Calculated properties

O vacancy whose neighbors include 2 N in place of 2 O, near the interface of a-HfO2 on a-In2O3, 1.0 Å into the amorphous HfO2 from interface 1 / HISS (remark: one site in one model; one charge is only metastable; involves a charge at which two N have bonded as N2 or its anion; the defect moves or rebonds away from this site; includes a wider rearrangement of the stack; the same calculation in HSE06 missed its lab check) / +3/+2 trap level above the valence band edge of amorphous In2O3: 3.05 eV / +2/+1 trap level above the valence band edge of amorphous In2O3: 4.38 eV / +2/0 trap level above the valence band edge of amorphous In2O3: 3.72 eV